LDA predicts that Ca3MgF8 (Pm-3m) has a harmonic mean of the directional hole effective masses of 1.954 m0.
r2SCAN gives the K_{i}[0] defect in ZrAgKF6 (P312, No. 149) (27-atom cell, from the pure elements) a defect formation energy of -2.12 eV.
rVV10 gives the Te_{Br} defect in CuAs7PS7Br (P2_1/c, No. 14) (1 in 4) a ΔE_sub of 2.13 eV.
r2SCAN+D3(BJ) gives a 2D sheet of NbAsSe5 (P2_1/m, No. 11) (1 layer) an average nearest-neighbor distance of 2.498 Å, a vertical distance between the top and bottom atoms of 7.597 Å, a unit-cell parameter a of 3.584 Å and a lattice parameter b of 10.76 Å.
WC predicts that the O_{F} defect in InLaF6 (Fm-3m, No. 225) (1 in 24) has a M_tot per cell of 1 μB and a maximum local spin moment of 0.910 μB.
PBEsol predicts that the V_{Sc}[0] defect (site 1 of 3) in Sc5S7 (C2/m, No. 12) (36-atom cell) has an average DOS within approximately ±0.4 eV of the Fermi level of 0.060 states/eV per atom.
MACE-MPA-0 (machine-learned potential) gives Sn3Ru2Ti3 (P-62m, No. 189) a Hill-averaged shear modulus GH of 51.73 GPa, a Young's modulus (Voigt–Reuss–Hill average) of 136.5 GPa, a second-order elastic constant C11 of 214.2 GPa, a second-order elastic constant C12 of 129.0 GPa, a second-order elastic constant C13 of 63.63 GPa and a second-order elastic constant C33 of 203.1 GPa.
HSE06 gives the (100) face of WSi2C3 (Imm2, No. 44) (6.1 Å film) a workfunction of 4.66 eV.
HSE06 gives the Cl_{i}[0] defect in MnAgLi2Cl6 (P1, No. 1) (30-atom cell) a theoretical widest gap in the density of states around EF of 1.758 eV, a theoretical E_gap (HOMO-LUMO) of 0.680 eV, a M_tot per cell of 11 μB and a maximum local spin moment of 3.940 μB.
PBEsol predicts that Nb3Ti3Zr (P2_1/m, No. 11) has a lowest Γ-point phonon frequency excluding acoustic modes (imaginary reported as negative) of 36.92 1/cm.
PBEsol gives the (001) surface of CaSn2Te3 (Immm) (13.4 Å film) an electron affinity χ of 4.57 eV.
HSEsol gives Ruddlesden–Popper Sr3V2O7 (I4/mmm) an average DOS within approximately ±0.4 eV of the Fermi level of 0.234 states/eV per atom.
LDA predicts that RhCr8 (I4/mmm, No. 139) (remark: doubtful: it includes the strain energy of another functional's geometry) has a formation energy per atom of 0.08 eV per atom.
HSE06 gives the W_{Ta} defect in MnTa3 (Pm-3n, No. 223) (1 in 24) an average DOS within approximately ±0.4 eV of the Fermi level of 0.754 states/eV per atom.
MS1 predicts that the Ag_{Hf} defect (8-fold site) in Hf5Ge3 (P6_3/mcm, No. 193) (1 in 20) has an average DOS within approximately ±0.4 eV of the Fermi level of 0.512 states/eV per atom.
HSE06 predicts that Al5Cu4Ni (P4/mmm, No. 123) (remark: doubtful: it includes the strain energy of another functional's geometry) has a formation energy per atom of -0.29 eV per atom.